We ran DFT-r2SCAN on Nb_Si substitutional defect at a 30° Shockley partial with Si core in SiC (No. 216) (Burgers vector 1/6⟨112⟩, line along ⟨110⟩, glide plane (111), core structure: glide set, with its core atoms paired along the line, one defect per 12.3 Å of line) and found that its shortest bond length of Nb at the dislocation core in the +1 charge state is 2.03 angstrom, its Löwdin atomic charge of Nb at the dislocation core (defect charge state +1) is 1.23 e, its distance of the lowest-energy site from the dislocation core centre, charge state +1 is 2.5 angstrom and its excess Voronoi volume of its most stable site in the clean dislocation core, for charge state +1 is 5.8 %.